Q: What does DFT-PBEsol give for Nb4N (Pm-3m)?
A: The N(E) within ~0.2 eV of EF is 0.955 states/eV per atom, the C11 is 261.8 GPa, the C12 is 212.3 GPa and the C44 is -11.48 GPa.

Task: estimate the DFT-PBE result for TiSiC2 (P3m1) (on the lattice of HfSiC2).
Answer: calculated direct band gap 1.268 eV

Q: What does PET-OMat-S (machine-learned potential) give for CdMnSe2 (Pm)?
A: The Debye temperature derived from elastic moduli is 179.6 K.

Q: What does r2SCAN+rVV10 give for AlIn2ScO6 (P-6m2)?
A: The bulk modulus is 190 GPa.